- Ge3Si2C (Cm), +3% shear strain between [001] and [010]: PET-OMAD-S (machine-learned potential) (remark: doubtful: the cells may differ in a second way, such as a distortion that only some of them made, so their differences needn't come from the stated change) strain energy Es 2.166 meV/atom
- lanthanum lutetium aluminum oxide LaLuAl2O6 (P4/mmm): PBEsol (remark: doubtful: it includes the strain energy of another functional's geometry) formation energy -3.36 eV per atom